DFT results

[r2SCAN+rVV10] isolated slab with 8 metal-atom layers built from bulk ferroelectric Pca21 Hf₀.₅Zr₀.₅O₂ in the (011) orientation, polar axis along c, alternating Hf and Zr planes, 3 H₂O adsorbed on each surface and 1 H⁺ transferred from the positive to the negative surface per 37 Å² cell (remark: not checked against measurements): spacing between cation layers 7 and 8 (counted from the polarization's positive face) = 1.714 Å
[r2SCAN+rVV10] isolated slab with 8 metal-atom layers built from bulk ferroelectric Pca21 ZrO₂ in the (101) orientation, polar along c, added F⁻/H⁺ ion pairs at 1 per 37 Å² cell, anion on the positive face and cation on the negative (remark: not checked against measurements): spacing between cation layers 7 and 8 (counted from the polarization's positive face) = 1.639 Å